DFT results

* tetragonal Y-Pd-Ga compound Y3Pd2Ga (P4/mmm): AM05 density of states within about 0.4 eV of the Fermi level 0.621 states/eV per atom